Calculated properties

Calculations on Mg₃Al₂P₄ (C2/c, no. 15) with optB86b-vdW yield a median energy of optical excitations of 4.330 eV.
With mTASK, we obtain for BaZnO₂ (P4/nmm, no. 129) a median energy of optical excitations of 10.50 eV.